Simulation summary

Formula  Space group  Case  Functional  Remark  Result  measured
InB5As6  Amm2, #38  -  rev-vdW-DF2  doubtful  lattice constant a 7.224 Å  -
TiTaAlC  P-3m1, #164  -1.5% isotropic strain within the (0001) plane  PBEsol  -  lattice constant a 3.012 Å; lattice constant c 13.88 Å; density 8.154 g/cm³; mean distance to the nearest neighbour 2.301 Å; shortest distance from Ta to its first shell of neighbours 2.150 Å; longest distance from Ta to its first shell of neighbours 2.150 Å  -
Er2FeGa8  P4/mmm, #123  -  PBE  -  lattice constant a 4.223 Å; lattice constant c 11.12 Å  a = 4.221, c = 11.05 Å (Ho2CoGa8 type)
KMgYN2  P-4m2, #115  under 2 GPa pressure  PBEsol  -  lattice constant a 4.070 Å; lattice constant c 6.104 Å; density 2.962 g/cm³; mean distance to the nearest neighbour 2.370 Å; shortest distance from Mg to its first shell of neighbours 2.220 Å; longest distance from Mg to its first shell of neighbours 2.220 Å  -
MnFe  P4/mmm  -  PBEsol  doubtful  lattice constant a 2.433 Å; lattice constant c 3.444 Å; density 9.023 g/cm³; mean distance to the nearest neighbour 2.433 Å  -
Na2CaOF2  P4/mmm  +0.5% uniaxial strain along [001]  PBE  -  lattice constant a 4.703 Å; lattice constant c 4.618 Å; density 2.277 g/cm³; mean distance to the nearest neighbour 2.309 Å; shortest distance from Ca to its first shell of neighbours 2.309 Å; longest distance from Ca to its first shell of neighbours 2.352 Å  -
Hf3Nb3C4  P3m1, #156  under 2.5 GPa pressure  r2SCAN  -  lattice constant a 3.217 Å; lattice constant c 15.69 Å; density 10.19 g/cm³; mean distance to the nearest neighbour 2.197 Å; shortest distance from C to its first shell of neighbours 2.141 Å; longest distance from C to its first shell of neighbours 2.328 Å  -
InSb  Pmmn, #59  -  PBE  -  lattice constant a 5.627 Å; lattice constant b 6.134 Å; lattice constant c 3.267 Å; density 6.967 g/cm³; mean distance to the nearest neighbour 3.067 Å; shortest distance from Sb to its first shell of neighbours 3.067 Å  InSb (zincblende, F-43m): density = 5.7751 g/cm³ (300 K)
SnSi2O6  C2, #5  +1.6% isotropic strain within the (001) plane  PBEsol  -  lattice constant a 9.346 Å; lattice constant b 4.948 Å; lattice constant c 5.651 Å; density 3.443 g/cm³; mean distance to the nearest neighbour 1.663 Å; shortest distance from Si to its first shell of neighbours 1.624 Å  -
Cs2AgGaCl6  P-3m1, #164  +2.4% [0001] uniaxial strain  PBE  -  lattice constant a 7.398 Å; lattice constant c 6.898 Å; density 3.333 g/cm³; mean distance to the nearest neighbour 2.709 Å; shortest distance from Ag to its first shell of neighbours 2.804 Å; longest distance from Ag to its first shell of neighbours 2.804 Å  -
Sc2Ga2AlN5  R3m, #160  -  LDA  -  lattice constant a 3.021 Å; lattice constant c 36.76 Å; density 5.598 g/cm³; mean distance to the nearest neighbour 2.116 Å  -
InV3O8  Pnnm, #58  -  PBE+U  -  lattice constant a 6.549 Å; lattice constant b 8.633 Å; lattice constant c 5.741 Å  -